DFT results

single CH4 molecule on a free-standing nanoporous h-BN monolayer (one N and its three nearest neighbours removed, 6 pore-edge atoms substituted by O), permeation TS by r2SCAN+rVV10 → aperture widening (avg. in-plane shift of nearest atoms away from guest) 0.08 Å, largest sheet-atom displacement 0.73 Å, membrane deformation energy 0.64 eV, total m_spin 0.00 Bohr magnetons